## Sc4SnO2Se (P-6m2)
MACE-MPA-0 (machine-learned potential) results
volume per atom: 16.4 A^3/atom

## SnWMoSe₆ (tin tungsten molybdenum selenide) (Cm), fixed SnWMoS₆ cell
r²SCAN+rVV10 results
avg. NN distance rNN: 2.532 Å
mean radius of the first coordination shell around the selenium site: 2.558 Å

## La2YFe3Si6 (C2/m)
PET-OMat-S (machine-learned potential) results
bulk elastic modulus: 107 GPa

## KNaZn₂As₂ (potassium sodium zinc arsenide) (P3̄m1)
WC results
electron effective mass: 0.05 m0

## TiGaSi (titanium gallium silicide) (Cmcm), under 12 GPa pressure
optB86b-vdW results
volume per atom: 13.8 A^3/atom

## NbMoSeTe3 (P3m1), +1.5% biaxial strain in the (0001) plane
LDA results
electronic DOS in a window of about ±0.2 eV centered on the Fermi energy: 0.609 states/eV per atom
max. atomic spin moment ms: 0.001 Bohr magnetons

## TiVAs (P4/nmm)
SOGGA results
electronic DOS in a window of about ±0.2 eV centered on the Fermi energy: 0.626 states/eV per atom

## GeHfO₇SiSn (P1)
optPBE-vdW results
remark: doubtful: the cell and its end members may not have kept one structure
alloy formation enthalpy from the C2 parent compounds SnHfGe₂O₇ and SnHfSi₂O₇: 3.484 meV per atom

## WRu₂Si (tungsten ruthenium silicide) (P4/mmm)
HSE06 results
electronic DOS in a window of about ±0.2 eV centered on the Fermi energy: 0.356 states/eV per atom
mean carrier speed at the Fermi energy: 7.787 10⁵ m/s

## Cr₅S₄ (chromium sulfide) (I4/m)
PET-OMat-S (machine-learned potential) results
remark: not the ground state
volume per atom: 13.4 A^3/atom

## Cs₂CdS₂ (cesium cadmium sulfide) (Ibam), -0.8% (010) biaxial strain
PBEsol results
static relative permittivity: 9.4

## LuRu₂P₂ (lutetium ruthenium phosphide) (I4/mmm)
HSE06 results
calculated band-gap energy: 0.00 eV

## CsClF6 (R-3), +1.6% biaxial strain in the (0001) plane
r2SCAN results
remark: without LO-TO splitting
highest optical phonon frequency at Γ: 580 cm⁻¹

## Mg₄TaNbN₆ (magnesium tantalum niobium nitride) (Cm), +2.4% (100) biaxial strain
PET-OMAD-S (machine-learned potential) results
volume per atom: 13.5 A^3/atom

## Fr₂CsAuF₆ (francium cesium gold fluoride) (Fm3̄m)
PET-MAD-S 1.6 (machine-learned potential) results
volume per atom: 23.2 A^3/atom

## Sr₂AuBiO₆ (strontium gold bismuth oxide) (C2/m)
r2SCAN results
hole conductivity effective mass (directional harmonic mean): 2.899 m0